{"compound": "Zr2TaC2N", "space_group": "P3m1, #156", "system": "point defect Si_C (next to 3 Ta and 3 Zr), substitution level 1/8", "method": "DFT-r2SCAN", "energy of substitution [eV]": 3.44}
{"compound": "Sn4PtS10", "space_group": "P-3m1", "system": "neutral Sn vacancy (site 2 of 2), 45-atom cell, from the pure elements", "method": "HSE06+D3(BJ)", "remark": "doubtful: it includes the strain energy of another functional's geometry", "energy of formation [eV]": 3.64}
{"compound": "Sc3GaAlN5", "space_group": "R3m, #160", "system": "point defect C_N (site 4 of 5), substitution level 1/20", "method": "DFT-r2SCAN", "lattice parameter a [Å]": 3.112, "c-axis lattice parameter [Å]": 37.49, "average nearest-neighbor distance at the 6-coordinate dopant site [Å]": 2.179, "volume change per atom [%]": 0.672}
{"compound": "CsRb2Au3As2", "space_group": "R-3m, #166", "method": "DFT-HSE06", "enthalpy of formation [eV per atom]": -0.56}
{"compound": "LaY3O6", "space_group": "R3, #146", "system": "point defect Hf_La, substitution level 1/4", "method": "r2SCAN-L", "net magnetic moment of the simulation cell (spin only) [Bohr magnetons]": 0.999, "largest single-site spin moment (m_max) [Bohr magnetons]": 0.361}
{"compound": "Ca2VO4", "space_group": "Pbam, #55", "method": "r2SCAN+D3(BJ)-ATM", "magnetic moment [μ_B/atom]": 0.14}
{"compound": "LaMn2Al2C", "space_group": "P4/mmm, #123", "system": "point defect V_Mn^{0}, supercell of 24 atoms", "method": "mBEEF", "remark": "doubtful: the cells may be in different spin or electronic states, so their differences needn't come from the stated change", "density of states within about 0.4 eV of the Fermi energy [states/eV per atom]": 0.471, "DOS spin polarization near E_F [%]": -18.56, "net magnetic moment of the simulation cell (spin only) [Bohr magnetons]": 9.529, "largest single-site spin moment (m_max) [Bohr magnetons]": 2.606}
{"compound": "MgTi2Nb", "space_group": "P4/mmm", "system": "(110) surface, 9.3 Å film", "method": "r2SCAN+SOC", "workfunction [eV]": 4.27}
{"compound": "TiMn2Al", "space_group": "P4/mmm", "system": "neutral Ti-on-Al antisite, 32-atom cell", "method": "r2SCAN+rVV10", "remark": "doubtful", "density of states within about 0.4 eV of the Fermi energy [states/eV per atom]": 0.637, "DOS spin polarization near E_F [%]": -37.05, "net magnetic moment of the simulation cell (spin only) [Bohr magnetons]": 27.02, "largest single-site spin moment (m_max) [Bohr magnetons]": 2.613}
{"compound": "CaNb11Au4", "space_group": "C2, #5", "system": "dopant pair: middle", "method": "r2SCAN+SOC", "density of states within about 0.4 eV of the Fermi energy [states/eV per atom]": 0.954}
{"compound": "(110)-oriented HfPtCuIn surface", "space_group": "F-43m, #216", "system": "9.1 Å thick film", "method": "DFT-HSE06", "theoretical E_gap [eV]": 0.00}
{"compound": "Pt2Au2Cu3", "space_group": "P-1", "method": "DFT-r2SCAN", "enthalpy of formation [eV per atom]": -0.06}